DFT results

Compound & Symmetry & Method & Volume [Å³/atom] \\
\hline
BaSr3H4P4 & Imm2 & r2SCAN meta-GGA & 23.2 \\
PbB2SO2F2 & Cm & BEEF-vdW & 13.8 \\
InAlSn2 & P4/mmm & r2SCAN-L & 25.1 \\
AlSe & P63/mmc & HSE06+D3(BJ) & 22.7 \\